Formula & Space group & Case & Theory & Result \\
\hline
Hf2Zr2Te5Se3 & - & two-dimensional structure & GGA-PBE & mean distance to the nearest neighbour 2.774 Å; height between the outermost atoms 3.693 Å; lattice constant a 7.767 Å; lattice constant b 13.50 Å; mean distance from Te to its 3 nearest neighbours 2.911 Å \\
MoSeTe & Pmn2_1 & two-dimensional structure, 1L nanosheet & r2SCAN+D3(BJ) & mean distance to the nearest neighbour 2.604 Å; height between the outermost atoms 3.908 Å; lattice constant a 3.364 Å; lattice constant b 6.109 Å \\
1T-nickel ditelluride & P-3m1 & (10-10) facet, 16.6 Å thin film & GGA-PBEsol & mean distance to the nearest neighbour 2.519 Å; distance between the film's outermost nuclei 15.19 Å; shortest distance between two atoms 2.491 Å \\
ScInGa2O6 & P-3m1 & (10-10) facet, 11.5 Å thin film & GGA-PBEsol & mean distance to the nearest neighbour 1.961 Å; distance between the film's outermost nuclei 10.90 Å; shortest distance between two atoms 1.817 Å \\
C14 ZrOs2 & - & (10-10) facet, 4.5 Å thin film & r²SCAN & mean distance to the nearest neighbour 2.629 Å; distance between the film's outermost nuclei 3.104 Å; shortest distance between two atoms 2.410 Å \\
AgPb & Pm-3m & (110) facet, 7.8 Å thin film & GGA-PBE & mean distance to the nearest neighbour 3.122 Å; distance between the film's outermost nuclei 5.310 Å; shortest distance between two atoms 3.069 Å \\
PdPb2 & I4/mcm & (101) facet, 4.4 Å thin film & GGA-PBEsol & mean distance to the nearest neighbour 2.783 Å; distance between the film's outermost nuclei 3.035 Å; shortest distance between two atoms 2.768 Å \\
Te2Se & C2 & (100) facet, 7.2 Å thin film & GGA-PBEsol & mean distance to the nearest neighbour 2.631 Å; distance between the film's outermost nuclei 5.540 Å; shortest distance between two atoms 2.602 Å \\
NaInSe2 & R-3m & (11-20) facet, 4.0 Å thin film & GGA-PBEsol & mean distance to the nearest neighbour 2.670 Å; distance between the film's outermost nuclei 2.493 Å; shortest distance between two atoms 2.599 Å \\
NbSiAs & P4/nmm & (100) surface, 10.4 Å film & GGA-PBEsol & mean distance to the nearest neighbour 2.564 Å; distance between the film's outermost nuclei 8.692 Å; shortest distance between two atoms 2.431 Å \\
ordered Sn0.5Ge0.5Se & P2_1/m & two-dimensional structure, 2 layers thick & rev-vdW-DF2 & mean distance to the nearest neighbour 2.643 Å; height between the outermost atoms 19.85 Å; mean spacing of the layers 11.36 Å \\
TaNbAsP & Imm2 & (010) facet, 6.8 Å thin film & r²SCAN & mean distance to the nearest neighbour 2.505 Å; distance between the film's outermost nuclei 5.580 Å; shortest distance between two atoms 2.467 Å \\